Compound	Symmetry	Case	Method	Remark	Result	expt.
tetragonal PbTiSr2O6	P4/mmm, no. 123	-	DFT-PBE	doubtful	hole mass (harmonic mean over directions) 0.533 m_e	-
rhombohedral CuCsF2	R-3m, no. 166	-	PW91	doubtful	hole mass (harmonic mean over directions) 5.158 m_e	-
hexagonal SnSiC2	P63mc, no. 186	-	PBE+D3	-	hole mass (harmonic mean over directions) 0.541 m_e; shear modulus (Hill average) 122.5 GPa; Young's modulus (Hill average) 292.0 GPa; elastic constant C11 330.7 GPa; elastic constant C12 83.97 GPa	-
TiSO5	Pnma	+1.6% biaxial strain in the (001) plane	DFT-PBE	doubtful	hole mass (harmonic mean over directions) 1.740 m_e	-
rhombohedral Li16Sb2N8O	R-3, no. 148	under 6 GPa pressure	PBE+D3	-	hole mass (harmonic mean over directions) 0.852 m_e	-
tetragonal Ta2Y2PbO9	I4/mmm, no. 139	under 4 GPa pressure	DFT-PBEsol	-	hole mass (harmonic mean over directions) 0.884 m_e	-
hexagonal CdS	P63mc, no. 186	[11-20], [1-100] shear strain component = +1.2%	DFT-PBE	-	hole mass (harmonic mean over directions) 0.339 m_e; energy relative to the unstrained cell 0.205 meV/atom; shear stress 0.212 GPa	unstrained CdS (phase not stated): hole mass = 0.8 m_e (weighted average)
monoclinic ZnGeO2	C2/m, no. 12	-	DFT (LDA)	-	hole mass (harmonic mean over directions) 0.849 m_e	-
Rb2SbNbO6	Fm-3m	-	DFT (LDA)	doubtful	hole mass (harmonic mean over directions) 1.315 m_e	-
tetragonal PbRbI2Br	P4/mmm, no. 123	-	DFT-PBE	-	hole mass (harmonic mean over directions) 0.160 m_e	-
orthorhombic SnGeS2	Cmc21, no. 36	-	rev-vdW-DF2	-	hole mass (harmonic mean over directions) 0.351 m_e	-
monoclinic GeSi3O8	C2, no. 5	+2% biaxial strain in (001), no Poisson relaxation	rev-vdW-DF2	-	hole mass (harmonic mean over directions) 2.187 m_e	-
rhombohedral AlGa6P7	R3m, no. 160	+2% uniaxial strain parallel to [11-20]	DFT-PBE	-	hole mass (harmonic mean over directions) 0.217 m_e; energy relative to the unstrained cell 3.178 meV/atom; uniaxial stress, positive in tension 2.491 GPa	-
trigonal Mo2W2Se7Te	P3m1, no. 156	+3% biaxial strain in (0001), no Poisson relaxation	GFN1-xTB (tight binding)	-	hole mass (harmonic mean over directions) 0.690 m_e; energy relative to the unstrained cell 17.85 meV/atom; mean in-plane stress, positive in tension 4.655 GPa	-
MgZn3O4	Cm	-	PBE+D3(BJ)	-	hole mass (harmonic mean over directions) 0.664 m_e	-
monoclinic ZrHfCl4F4	P2, no. 3	-	PBE+D3(BJ)	doubtful	hole mass (harmonic mean over directions) 2.056 m_e	-